r2SCAN+rVV10 predicts that the (131) Sc₄TlS₂ surface (Cmcm, orthorhombic) has an E_surf of 1.26 J/m².
r²SCAN gives the (110) CaMgPt₂P₂ surface (Pmc2₁, orthorhombic) an E_surf of 1.13 J/m².
r2SCAN+U+rVV10 gives the (001) surface of orthorhombic CuGeO3 (Pmma) an E_surf of 0.41 J/m².
r²SCAN gives the (221) Heusler Ni₂NbSn surface (spin-unpolarized) an E_surf of 1.65 J/m².
r2SCAN+rVV10 predicts that the (001) surface of La3BiO2 (I4/mmm) has an E_surf of 0.86 J/m².
r²SCAN gives the (21-31) surface of CaCu5-type YCu5 (P6/mmm) an E_surf of 1.59 J/m².
r2SCAN+rVV10 gives the (101̄1) MgZr₂ surface (R3̄m, rhombohedral) an E_surf of 1.60 J/m².
r²SCAN gives the (112) Zr₂Al surface (I4/mcm, tetragonal) an E_surf of 1.81 J/m².
r²SCAN predicts that the (231) surface of IrZn4 (I4/m) has an E_surf of 1.23 J/m².
r²SCAN gives the (101̄) beta-Sr₂SiO₄ surface an E_surf of 0.90 J/m².
r²SCAN predicts that the (110) La₂MgAl₇ surface (P4̄m2, tetragonal) has an E_surf of 0.91 J/m².
r2SCAN+rVV10 predicts that the (112) LaPt₂Si₂ surface (P4/nmm, tetragonal) has an E_surf of 1.52 J/m².
r2SCAN+rVV10 predicts that the (101) Ag₂HgGeTe₂S₂ surface (C2, monoclinic) has an E_surf of 0.39 J/m².
r²SCAN predicts that the (0001) surface of Cs4ZnP2 (R-3m) has an E_surf of 0.15 J/m².
r²SCAN gives the (0001) Li₄YAs₂ surface (R3̄m, rhombohedral) an E_surf of 0.54 J/m².
r2SCAN+rVV10 predicts that the (20-21) surface of CaAl2Si2-type BaMg2As2 (P-3m1) has an E_surf of 0.75 J/m².
r2SCAN+rVV10 predicts that the (010) SiAs₂Se₄ surface (Cm, monoclinic) has an E_surf of 0.39 J/m².
r²SCAN gives the (100) half-Heusler TiNiSb surface an E_surf of 1.37 J/m².
RPBE predicts that the (103) BaRu₄Sn₆ surface (I4̄2m, tetragonal) has an E_surf of 0.96 J/m².
r²SCAN predicts that the (112̄) SrCa₃La₂Sb₂O₁₂ surface (P1, triclinic) has an E_surf of 1.25 J/m².
r2SCAN+rVV10 gives the (110) surface of CuAuInGaTe4 (I-4) an E_surf of 0.40 J/m².
r²SCAN gives the (100) Pb₂MgO₅ surface (Cmcm, orthorhombic) an E_surf of 0.72 J/m².
r²SCAN gives the (001) ThFe₅Al₇ surface (Imm2, orthorhombic) an E_surf of 1.70 J/m².
r²SCAN gives the (210) Ra₂ZrS₄ surface (Pnma, orthorhombic) an E_surf of 0.41 J/m².
r2SCAN+U gives the (0001) rhombohedral BiFeO₃ surface an E_surf of 1.06 J/m².
r²SCAN gives the (011̄2) CuInAl₄S₈ surface (R3m, rhombohedral) an E_surf of 0.38 J/m².
r²SCAN gives the (202̄5) Y₂Al₃Si surface (R3̄m, rhombohedral) an E_surf of 1.32 J/m².
r²SCAN gives the (131) Y₆Al₃O surface (Cmc2₁, orthorhombic) an E_surf of 1.13 J/m².
r²SCAN gives the (100) ScCuGa₅ surface (P4/mmm, tetragonal) an E_surf of 0.85 J/m².
r2SCAN+rVV10 gives the (110) surface of Sc3SbS (Pnma) an E_surf of 1.27 J/m².
r²SCAN gives the (001) surface of HfVP (Pnma) an E_surf of 2.45 J/m².
r²SCAN gives the (011) VW₄Mo₄ surface (Fmmm, orthorhombic) an E_surf of 3.44 J/m².